First-principles data

AlInB2Sb4 (P-4m2), 1 + 1 superlattice by PET-MAD-S 1.6 (machine-learned potential) → volume 25 Å³ per atom
NbSeTe, 2D sheet, 180°-twisted bilayer, Se-on-Te stacking by DFT-LDA → density of states within about 0.2 eV of the Fermi level 1.044 states/eV per atom
MnNi3Al4 (P4/mmm) by GGA-PBEsol → net moment 0.2 μB per atom
Mo2WTaAs2P2 (Pmm2), periodic 2/2 multilayer by GGA-PBE → volume 16 Å³ per atom
TaSbNb2C2S2 (Pmm2), 1 + 1 superlattice by SevenNet-0 (machine-learned potential) (remark: doubtful: it relaxed to a cell whose proportions differ from the given one's by over 8%) → energy of formation -0.3 eV per atom
SnPbSTe (Pm), 1 + 1 superlattice by GGA-PBE → mean electron mass 0.37 electron masses
tantalum selenide TaSe2, 2D sheet, bilayer, 0° twist, Se at the hollow site by SCAN → density of states within about 0.2 eV of the Fermi level 0.760 states/eV per atom
intermetallic CoPtCu2 (P4mm) by PET-OMat-S (machine-learned potential) → volume 13 Å³ per atom
TaVC2 (Imm2) by revPBE → calculated band gap 0.0 eV
H2CaCdO2Cl2 (P3m1), 2 + 2 superlattice by SevenNet-0 (machine-learned potential) → volume 16 Å³ per atom
Cd4TeSSe2 (P3m1), periodic 2/2 multilayer by r²SCAN → density 5.397 g/cm³, mean distance to the nearest neighbour 2.640 Å, lattice constant a 4.371 Å, lattice constant c 28.54 Å, mean distance from S to its 4 nearest neighbours 2.600 Å, mean distance from Te to its 4 nearest neighbours 2.788 Å
SbNbC2, 2D sheet, 180°-twisted bilayer, Sb-on-C stacking by DFT-LDA (remark: doubtful) → ionization potential 6.0 eV
Ni2SSe (P-6m2) by GGA-PBE → volume 14 Å³ per atom
Al4GaInP2As4 (Pmm2), periodic 2/2 multilayer by GGA-PBE → density 3.850 g/cm³, mean distance to the nearest neighbour 2.433 Å, lattice constant a 4.061 Å, lattice constant b 12.14 Å, lattice constant c 11.45 Å, mean distance from Ga to its 4 nearest neighbours 2.475 Å
lead chloride PbCl2, 2D sheet, bilayer, 0° twist, Cl over deeper-lying Cl by rev-vdW-DF2 → binding energy of the two layers 0.161 J/m²
AlBNAs (P-6m2) by PET-OMat-S+D3(BJ) (machine-learned potential) → bulk modulus 82 GPa
rutile VO2 by r²SCAN → net moment 0.3 μB per atom
Ga4P2AsSb (I-4) by RPBE+D3 → calculated band gap 0.9 eV
Y2Ir2MgAl (Pmma), 2 + 2 superlattice by r²SCAN+rVV10 (remark: doubtful: it includes the strain energy of another functional's geometry) → energy of formation -0.7 eV per atom
intermetallic NbW (P4/nmm), periodic 2/2 multilayer by PBE+SOC → volume 17 Å³ per atom
RbO (Immm) by GGA-PBEsol → hole mass (harmonic mean over directions) 2.470 m_e
SnSSe, sheet, two layers, turned 180°, S over S by r²SCAN+D3(BJ) → binding energy of the two layers 0.270 J/m²
mercury lead magnesium selenide HgPbMg2Se4 (P3m1), periodic 1/1 multilayer by GGA-PBE (remark: doubtful: it includes the strain energy of another functional's geometry) → energy of formation -0.8 eV per atom
tungsten sulfide WS2, 2D sheet, bilayer, parallel stacking, S over S by LDA (VWN) → calculated smallest direct gap 1.887 eV
BiSbSeTe2, 2D sheet by r²SCAN+rVV10 (remark: doubtful) → ionization potential 5.3 eV
YAuSn (P63mc) by r²SCAN+rVV10 (remark: doubtful: it includes the strain energy of another functional's geometry) → energy of formation -0.9 eV per atom
zirconium sulfide ZrS2, 2D sheet by PBE+D3(BJ) → lattice constant a 3.642 Å, mean distance to the nearest neighbour 2.559 Å, height between the outermost atoms 2.918 Å
BiSbTe3, sheet, two layers, turned 180°, Te over Sb by HSE → calculated band gap 0.8 eV
thallium oxide Tl2O, 2D sheet, bilayer, parallel stacking, Tl over Tl by r²SCAN → ionization potential 4.8 eV
bismuth selenide Bi2Se3, 2D sheet, 180°-twisted bilayer, Se-on-Bi stacking by DFT-LDA → electron affinity 5.2 eV
MoNbSSe3 (Pmm2) by r²SCAN (remark: doubtful: it includes the strain energy of another functional's geometry) → energy of formation -0.9 eV per atom
SnGeS3Se (P3m1), periodic 2/2 multilayer by r²SCAN+D3(BJ) (remark: doubtful: it includes the strain energy of another functional's geometry) → energy of formation -0.4 eV per atom